Calculated properties

| Compound | Symmetry | Functional | Computed minimum direct band gap [eV] | Bandgap calculated with spin–orbit coupling (SOC) [eV] |
|---|---|---|---|---|
| SrMg2Bi2 | I4/mmm | r2SCAN+rVV10 | 0.67 | 0.13 |